| compound | symmetry | functional | worst-axis ρ_0λ [×10⁻¹⁶ Ω m²] |
|---|---|---|---|
| Li4ZnAl3 | P-4m2 | r2SCAN meta-GGA | 19.3 |